{"formula": "In0.3125Al0.5Ga0.1875As0.1875P0.8125/GaAs heterostructure (substrate: GaAs(001))", "xc": "HSE06 + spin-orbit coupling", "electron barrier from the first layer into the second [eV]": -0.135, "hole barrier from the first layer into the second [eV]": -0.635, "calculated first layer's gap [eV]": 2.07, "calculated second layer's gap [eV]": 1.30}